Simulation summary

compound	case	functional	remark	mean S-Rh ICOHP (added S bonded to 3 Rh, in an hcp hollow) [eV]	mean S-Rh bond order ICOBI (added S bonded to 3 Rh, in an hcp hollow)
clean Rh(111) surface after uptake of 4.0 S atoms/nm²	surface unit cell of 0.75 nm²	r2SCAN+rVV10	from a provisional projection; r2SCAN+rVV10's magnetism here may be an artefact	-3.40	0.56